Computed values

With r2SCAN (VASP), we obtain for zinc on a cadmium site at an I2-type (0001) stacking fault in hexagonal cadmium(II) selenide (space group No. 186) (net charge 0, measured from its energy on the bulk site) (remark: not checked against measurements) a site energy (0.4 Å from the fault's middle towards the cation face, in cubic stacking) of -0.006 eV, a site energy (3.1 Å from the fault's middle towards the anion face, in cubic stacking) of -0.007 eV, a site energy (4.0 Å from the fault's middle towards the cation face, in hexagonal stacking) of 0.001 eV and a site energy (11.1 Å from the fault's middle towards the cation face, in hexagonal stacking) of 0.000 eV.